{"formula": "Mg3Fe8Cr(SO4)8F8", "sg": "P-1", "xc": "r2SCAN+U", "remark": "the magnetic order is undecided", "highest magnetic moment on any atom [μ_B]": 3.51, "magnetic polarization J [T]": 0.06, "energy by which FM order is favored over the best competing order [meV per magnetic atom]": -4.7}
{"formula": "Hf2 O3 Te1", "sg": "Pcca", "xc": "HSE06", "theoretical band gap [eV]": 1.78}
{"formula": "La12 Mo11 O36", "sg": "P1", "xc": "r2SCAN+U", "bulk modulus [GPa]": 161}
{"formula": "Al4 Ge1 Ni1 O9 (0 0 1)", "sg": "P-1", "xc": "r2SCAN+U", "ionization potential (IP) [eV]": 6.36}
{"formula": "B3 C2 Cs1 N2 (0001)", "sg": "P-6", "xc": "r²SCAN", "specific surface energy [J/m2]": 0.34}
{"formula": "TiWN2", "sg": "P63/mmc", "xc": "r²SCAN", "theoretical band gap [eV]": 0.00}
{"formula": "diamond-cubic Ge", "sg": "Fd-3m", "xc": "r2SCANh", "theoretical band gap [eV]": 0.87}
{"formula": "D8₈ Mn5Si3", "case": "H interstitial defect", "xc": "r²SCAN", "binding energy (BE) of one additional H atom [eV]": -0.02, "volume change on inserting one H atom [Å^3]": 1.5}
{"formula": "SrHfN2", "sg": "P4/nmm", "xc": "a search for surface states (r2SCAN)", "theoretical energy range of the band gap covered by surface states [eV]": 0.35, "theoretical intrusion of filled surface bands into the bulk gap [eV]": 0.03, "theoretical extension of empty surface states into the gap from the conduction band edge [eV]": 0.32}
{"formula": "As7 O20 Sb1", "sg": "P1", "xc": "r2SCAN+rVV10", "mass per unit volume [g/cm^3]": 4.58, "formation energy with respect to competing phases [meV per atom]": 2, "cohesive energy per atom [eV per atom]": 4.20}
{"formula": "Al1 As1 Cd1 Ga1 S2 Sb1 Zn1", "sg": "P21", "xc": "r²SCAN", "bulk modulus [GPa]": 63}
{"formula": "O4 V1 Y1", "sg": "I41/amd", "xc": "r²SCAN", "elastic shear modulus [GPa]": 53, "Young's modulus E [GPa]": 141, "observed": "Young's modulus = 133 GPa"}
{"formula": "CuBe2GaTe4", "sg": "Pmn21", "case": "(110) surface", "xc": "r2SCAN+rVV10", "ionization potential (IP) [eV]": 5.17}
{"formula": "Al7 Cu24 Sn1 (1 1 4)", "sg": "I4/mmm", "xc": "r²SCAN", "specific surface energy [J/m2]": 1.59}
{"formula": "Nb4 Ru5 Sn4", "sg": "P-43m", "xc": "r²SCAN", "volume [Å³/atom]": 18.6}
{"formula": "Cl6 Mg1 Pb1", "sg": "P-31c", "xc": "r²SCAN", "magnetization M [μB per atom]": 0.00}